Simulation summary

Q: What does transition-state theory on r2SCAN+rVV10 give for the reaction OctSH → C8H17S* + H* (by S-H scission, opening one of the surface's Si-O bonds; OctSH = 1-octanethiol) on amorphous SiO₂ with 4.1 OH per 100 Å² of surface (10 Pa gas pressure, 2.90 nm² cell) (remark: this method missed its lab check on sticking probabilities; a lower path may exist; one patch of a glass that a learned potential made; the slab has a lower form; with estimated vibrations)?
A: The Arrhenius activation energy E_a with the adsorbed state as initial state, T = 250 °C is 1.72 eV, the log10 A (s⁻¹), reaction from the adsorbed state, 250 °C is 12.0, the lg(k/s⁻¹) for the reaction starting from the adsorbed state, 250 °C is -4.6, the log10(k_rev/s⁻¹) at 250 °C is 2.4 and the log₁₀ of the forward reaction rate per surface site (s⁻¹) at 250 °C, back reaction ignored is -9.9.

Q: What does optB88-vdW//rev-vdW-DF2 give for the Ru(CH₂CHCHCH₂) + O → Ru(CH₂CHCHCH) + OH reaction with all species adsorbed on Ru(0001) (remark: this method puts whole depositions too far uphill)?
A: The Δ_rE for separately adsorbed species is 0.47 eV.

Q: What does r2SCAN+rVV10//rev-vdW-DF2 give for the dissociation step *Rh(C₂H₅)F₂ → *RhF₂ + *C₂H₅ on the (110) facet of RhAl terminated by both Al and Rh (remark: this method puts whole depositions too far uphill)?
A: The Δ_rE for separately adsorbed species is 0.57 eV.

Q: What does rev-vdW-DF2 give for Hf in place of one Si atom in the top plane of the Si-terminated NiSi2(111) surface (remark: this method missed its lab check on pure metals)?
A: The ΔE_sub (Hf from Hf(s), Si to Si(s)) is 0.50 eV and the segregation energy E_seg with respect to the same type of site at a depth of 4.6 Å (negative if this site is favoured) is 0.47 eV.

Task: estimate the r2SCAN meta-GGA result for an O atom (bonded to 2 In, 1 Ga and 1 Zn at 1.90 to 2.26 Å) in amorphous phase of In-Ga-Zn-O with 2:1:2 cation stoichiometry (non-defective cell, melt-quench realization 4) (remark: such values missed their lab check; a learned potential made the glass).
Answer: ¹⁷O C_Q 0.88 MHz and quadrupole asymmetry parameter η 0.82

Task: estimate the PBE0-D3(BJ)//ωB97X-D3(BJ) result for the H⁻ + AsF⁺ ion-pair channel of gas-phase AsHF under electron impact (remark: not checked against measurements).
Answer: thermodynamic threshold energy at 0 K 11.54 eV

Q: What does harmonic transition-state theory on r2SCAN+rVV10//rev-vdW-DF2 give for the reaction RhCl(PF3)2* + Si* → Rh(PF3)2* + SiCl* on Si-terminated MnP-type RhSi(011) (axes b < a < c) (remark: the same calculation in rev-vdW-DF2 missed its lab check on barriers; a lower minimum lies just before the saddle)?
A: The log10 k_fwd (s⁻¹ per site, unit coverages) at 200 °C is 7.8, the log10 k_fwd (s⁻¹ per site, unit coverages) at 300 °C is 8.7 and the log10 k_fwd (s⁻¹ per site, unit coverages) at 400 °C is 9.3.

Task: estimate the HSE06 on r2SCAN geometries result for an O atom (bonded to 1 In and 2 Ga; 1.95 Å from the defect) at interstitial H (charge +1; as a hydroxyl; nearest metals Ga at 2.4 Å, In at 2.7 Å, Ga at 3.0 Å, Ga at 3.0 Å and In at 3.1 Å) in amorphous In-Ga oxide (In:Ga = 1:1) (remark: such values missed their lab check; a learned potential made the glass).
Answer: ¹⁷O C_Q 4.78 MHz

Task: estimate the ωB97M(2)//PBE0-D3(BJ) result for the gas-phase reaction SeH(OMe) → Se + MeOH (remark: not checked against measurements).
Answer: ΔrH(298 K) 98.1 kJ mol⁻¹

Task: estimate the transition-state theory on ωB97M-V//r2SCAN+rVV10 result for bis(ethylcyclopentadienyl)ruthenium adsorbed on a full inhibitor layer of ethanol (bound by EtOH + OH* → C2H5O* + H2O; 4.5 per nm²) on hydroxylated m-ZrO₂(1̄11), bridging OH coverage 4.5 nm⁻² (10 Pa gas pressure, 1.33 nm² cell) (remark: not checked against measurements; with estimated vibrations).
Answer: log10(θ) at adsorption-desorption equilibrium for the intact molecule, 250 °C, reactions ignored -6.8

Q: What does r2SCAN on r2SCAN+rVV10 geometries give for a surface Mo atom (bonded to H and 10 Mo; level with the adsorbate-free surface's top heavy atom; one of 2 alike) beside the adsorbed product of the step N2H4 → NHNH2* + H* (N2H4 dissociates at a bond to H) on clean Mo(110) surface (θ = 0.89 nm⁻²) (remark: the product may have lower forms)?
A: The Bader charge on Mo in the ground state is 0.08 e, the QTAIM charge of Mo in the presence of the core hole, including the hole's charge is -0.36 e and the range of initial-state Mo 3d5/2 core-level shifts among like atoms (max − min) is 0.06 eV.

Q: What does r2SCAN+rVV10 give for SiMe3Cl adsorbed on bare monoclinic HfO2(-111) (coverage 0.76 per nm², intact) (remark: not checked against measurements; at best metastable, as a reacted form is lower in r2SCAN+rVV10)?
A: The E_ad (negative values indicate attraction to the surface) is -0.87 eV.

Q: What does r2SCAN meta-GGA give for a N–vacancy defect pair (N_S–V_S) in 2H-molybdenum disulfide (2H polytype, at the measured lattice, charge +1, C3v symmetry, atom: the defect's N, with 3 Mo as neighbours) (remark: the structure may be metastable in r2SCAN)?
A: The on-site force constant along the stiffest axis (all other atoms fixed) is 23.8 eV/Å², the on-site force constant along the intermediate principal axis (all other atoms fixed) is 23.6 eV/Å² and the minimum principal value of the onsite force-constant tensor Φ_ii (all other atoms clamped) is 8.63 eV/Å².

Q: What does RPBE + transition-state theory with r2SCAN vibrations give for substitutional Si on the Ir sublattice paired with a single Ir vacancy in iridium monosilicide (space group Pnma, no. 62) (remark: the same calculation in r2SCAN missed its lab check on diffusion in compounds; the perfect crystal would probably distort at 0 K; a lower path may exist; the crystal distorts easily, so it may depend on the cell)?
A: The log10(D_defect,a / cm² s⁻¹) at 300 °C is -28.3.

Task: estimate the ωB97M-V/SMD//B3LYP-D4 result for the transition state in the aqueous oxidation of the Ge-Ge bond of GeH2(GeH3)-GeH3 (a cluster model of germanium) by H2O2 with F⁻ (3 further explicit waters, etchant at 1 mol/L, its parts already together, one-step oxidation; at this point: 2 Ge-O bonds form, Ge-Ge breaks, O-O breaks and 2 H transfers) (remark: probably too high, as this functional overestimates saddles with a long O-O bond).
Answer: WBI of the Ge–Ge bond to the leaving group 0.66, IAO atomic charge at the Ge centre 0.26 e, leaving-germanium IAO charge 0.40 e and Wiberg bond order of the Ge–O bond being formed 0.27

Q: What does transition-state theory on optB88-vdW//r2SCAN+rVV10 give for bis(ethylcyclopentadienyl)ruthenium adsorbed on a full inhibitor layer of ethanol (bound by EtOH → C2H5O* + ½ H2; 6.7 per nm²) on clean W(110) surface (10 Pa gas pressure, 1.48 nm² cell) (remark: not checked against measurements; with estimated vibrations)?
A: The log10(θ) at adsorption-desorption equilibrium for the intact molecule, 250 °C, reactions ignored is -7.2.

Task: estimate the LAK result for LaAg2 (space group Imma) (r2SCAN structure, axes a < b < c).
Answer: Sharvin conductance per unit area through the (111) plane 0.512 ×10¹⁵ S/m²

Q: What does HSE06 ΔSCF on r2SCAN+rVV10 geometries give for a C atom (in C9H17HfN2; bonded to H, 2 C and Hf; one of 5 alike) of the adsorbed product of the step Si-H* + HfCp(NMe2)3 → Si-Hf(C5H5)(NMe2)2* + HNMe2 on Si(100)-(2×1), with one H on each dimer atom (coverage 0.85 per nm²) (remark: not checked against measurements; the product may have lower forms)?
A: The ΔE_B(C 1s) vs. C bonded to H, 2 C and Hf in HfCp(NMe2)3(g) is -0.32 eV.

Task: estimate the DFT (PBEsol) result for the band of the Ge-H stretch of GeH bonded to three Si (one mode per cell) on Si0.5Ge0.5(100), with OH on each dimer's Si and H on its Ge, on alternate sides of the row (1.2 nm² cell) (remark: not checked against measurements; one random arrangement of the alloy).
Answer: IR band intensity per simulation cell (electric field along the surface normal) 14 km/mol

Task: estimate the RPBE-D3(0) on r2SCAN+rVV10 geometries result for C/h-BN (one atom on a free-standing monolayer with a single N vacancy) (the relaxed defect's two sides differ, and one is called the upper, where it lands from below).
Answer: net magnetic moment 1 μB

Task: estimate the r2SCAN meta-GGA result for interstitial C at the metastable form of the Σ5 (310)[001] symmetric tilt grain boundary in θ-CuAl2 (0.91 nm² per solute atom) (remark: not checked against measurements; a lower structure may exist).
Answer: Δ(2γ_int) per solute atom in the Rice-Wang model, solute in the as-cleaved position (negative = embrittling) 0.16 eV, change in work of separation per area, solute retained at the site exposed by cleavage 0.03 J/m2 and E_seg^FS of an interstitial solute from bulk CuAl₂, solute kept at its as-cleaved position (negative = bound) -0.52 eV

Task: estimate the r2SCAN+rVV10 result for t-phase (P42/nmc) HfO₂ with Gd and Ce dopants on 6.25% and 3.12% of the cation sites and compensating vacancies on 1.56% of the O sublattice (fully relaxed, single Hf₂₉Gd₂CeO₆₃ SQS).
Answer: effective coordination number of oxygen 3.4 and mean O bond length 2.149 angstrom

Task: estimate the HSE06 on r2SCAN geometries result for an O atom (bonded to 4 Zn at 1.96 to 2.14 Å) in a-InZnO (In:Zn = 1:3) (non-defective cell, melt-quench realization 3) (remark: such values missed their lab check; a learned potential made the glass; the sign means little, as η is near 1).
Answer: ¹⁷O C_Q -2.30 MHz

Task: estimate the r2SCAN meta-GGA result for a N substitutional on O (N_O) in IGZO (space group P2/m, no. 10) (ordered cation arrangement, at the O site with 3 In and 1 Zn nearest neighbours, mean distance 2.12 Å, net magnetization 1 μB in charge state +4 and 2 μB in charge state +3, metastable structure in charge state +3) (remark: it has rearranged away from the named sites; one charge is never the lowest (negative U); an unsure charge correction).
Answer: mass-weighted displacement ΔQ between charge states +4 and +3 4.80 amu^½ Å and largest atomic displacement between the +4 and +3 charge states 0.47 angstrom

Task: estimate the scalar-relativistic r2SCAN result for an isolated pair of neutral Cl and Nb atoms (lowest electronic state found, positive if the Nb end is positive).
Answer: dipole moment with the atoms 0.25 Å apart 0.52 D, dipole moment with the atoms 0.3 Å apart -0.20 D, dipole moment with the atoms 0.35 Å apart -0.87 D, dipole moment with the atoms 0.4 Å apart -2.54 D, dipole moment with the atoms 0.45 Å apart -2.63 D and dipole moment with the atoms 0.5 Å apart -2.51 D

Q: What does DD-r2SCAN give for a F–F defect pair (Fᵢ–Fᵢ) in gallium nitride (global-minimum configuration found for each charge state) (remark: not checked against measurements)?
A: The V_rel (q = -1, E_F = VBM) is 15.7 Å³, the V_rel (q = -1, E_F = CBM) is 9.7 Å³, the biaxial strain coefficient of the formation energy ((001) plane, tensile strain positive) in charge state -1, Fermi energy at the valence-band maximum is -128 meV/%, the strain sensitivity of the defect formation energy under [100] uniaxial tensile stress, signed minimum over orientations (q = -1, Fermi level at VBM) is -50 meV/% and the maximum strain derivative of the defect formation energy over orientations, uniaxial tension along [100], charge state -1, Fermi level at the VBM is -30 meV/%.

Q: What does ωB97X-D3(BJ) give for gaseous InH2(NH2)⁻ (doublet, anion of: amidodihydridoindium)?
A: The Hirshfeld charge on In is -0.13 e, the Hirshfeld charge q per single-atom H ligand on the central In is -0.23 e, the stockholder (Hirshfeld) charge on the amido ligand is -0.40 e, the Hirshfeld spin population ρ_spin(In) is 0.77, the Hirshfeld spin population on each terminal H atom bonded to the central In is 0.06 and the Hirshfeld spin population of the amido group is 0.10.

Task: estimate the harmonic transition-state theory on rev-vdW-DF2 result for BI_ads → B_ads + I_ads on the (111) surface of copper (remark: this method missed its lab check on barriers).
Answer: log10 of the forward rate coefficient in s⁻¹ at 200 °C 5.2, log10 of the forward rate coefficient in s⁻¹ at 300 °C 6.4, log10 of the forward rate coefficient in s⁻¹ at 400 °C 7.3 and 300 °C reverse rate constant per site at unit coverages, log10(k/s⁻¹) 9.1

Q: What does harmonic transition-state theory on rev-vdW-DF2 give for the surface reaction between IrCl(CO)₃* and Zn(C₂H₅)* giving Zn(C₂H₅)Cl* and Ir(CO)₃* on iridium (111) (remark: this method missed its lab check on barriers; a bond is so stretched that an adsorbate may be little more than its pieces; no saddle, and the path may rise further)?
A: The 300 °C reverse rate constant per site at unit coverages, log10(k/s⁻¹) is 11.9.

Task: estimate the rev-vdW-DF2 result for Ru(EtCp)2 adsorbed on Ru/Si-terminated CsCl-type RuSi(110) (remark: this method missed its lab check).
Answer: adsorption energy, with more negative values meaning stronger binding -0.90 eV and ΔE_f (vs. Ru(s), CH₄(g), H₂(g)) 13.22 eV

Q: What does TASK give for near-interfacial V_O in an amorphous HfO₂/InGa₃Zn₂O₈ bilayer, both layers amorphous (distance to interface 1 = 0.2 Å, in a-HfO₂, nearest neighbors 2 × Hf, 1 × In) (remark: one site in one model; one charge is only metastable; includes a wider rearrangement of the stack; a lower structure may be missing; the same calculation in HSE06 missed its lab check)?
A: The thermodynamic transition level ε(+2/0) relative to the valence band maximum of amorphous InGa₃Zn₂O₈ is 3.31 eV.

Task: estimate the r2SCAN meta-GGA result for an O atom (neighbours Ga at 1.81 Å (which has 3 O), Zn at 1.87 Å (4 O), Zn at 1.91 Å (4 O); 2.89 Å from the defect) at an O vacancy (charge +1; the missing O was bonded to 2 Ga and 2 Zn; nearest metals Ga at 1.8 Å, Zn at 2.2 Å, Zn at 2.4 Å, Ga at 3.0 Å and Zn at 3.1 Å) in amorphous phase of In-Ga-Zn-O with 1:3:6 cation stoichiometry (remark: not checked against measurements; a learned potential made the glass; it may ionize in a larger cell; this form is never the stable one in HSE06).
Answer: ¹⁷O Fermi contact term -70.9 MHz, smallest-magnitude principal component of the oxygen-17 hyperfine interaction -62.6 MHz, principal ¹⁷O hyperfine coupling constant of intermediate magnitude -63.2 MHz and principal value of A(¹⁷O) with the largest magnitude -87.0 MHz